{"compound": "gamma-TiAl", "method": "r2SCAN+rVV10", "C13 [GPa]": 89.02, "C33 [GPa]": 186.9, "C44 [GPa]": 126.9}
{"compound": "tetragonal VNbC2", "space_group": "#123", "method": "PBEsol", "C13 [GPa]": 126.0, "C33 [GPa]": 706.9, "C44 [GPa]": 178.1, "Poisson's ratio from the Hill-averaged bulk and shear moduli": 0.224, "speed of sound (longitudinal, polycrystalline) [km/s]": 9.376, "polycrystalline transverse sound velocity [km/s]": 5.593}